Calculations on a Ga atom (bonded to 4 O; 3.55 Å from the defect) at an O vacancy holding two H (charge +2; as one H on metal and a hydroxyl; the missing O was bonded to 2 In and 1 Zn; nearest metals In at 2.0 Å, In at 2.3 Å, Zn at 2.7 Å, Ga at 3.4 Å and Ga at 3.6 Å) in InGaZnO4 in the amorphous phase with LAK on r2SCAN geometries (remark: such values missed their lab check; a learned potential made the glass; the structure isn't a minimum in HSE06; the sign means little, as η is near 1) yield a ⁷¹Ga quadrupolar coupling constant C_Q of -16.7 MHz.
With r2SCAN, we obtain for a Ga atom (bonded to 5 O; 3.92 Å from the defect) at an O vacancy holding one H (charge +1; as H on metal; the missing O was bonded to 3 Ga; nearest metals Ga at 1.9 Å, Ga at 2.2 Å, Ga at 2.3 Å, Ga at 3.3 Å and Ga at 3.7 Å) in Ga2O3 in the amorphous phase (remark: such values missed their lab check; a learned potential made the glass) a ⁷¹Ga quadrupolar coupling constant C_Q of -27.8 MHz and a quadrupole asymmetry parameter η of 0.60.
With r2SCAN, we obtain for a Ga atom (bonded to 4 O; 2.31 Å from the defect) at interstitial H (charge -1; as a hydroxyl; nearest metals Ga at 2.3 Å, In at 2.5 Å, In at 2.8 Å, In at 3.1 Å and In at 3.4 Å) in amorphous InGaO_x (In/Ga = 1/1) (remark: such values missed their lab check; a learned potential made the glass; metals trap two of the electrons, and in HSE06 such forms are almost never as stable as charge +1; includes a lasting rearrangement of the glass) a ⁷¹Ga quadrupolar coupling constant C_Q of 13.4 MHz and a quadrupole asymmetry parameter η of 0.87.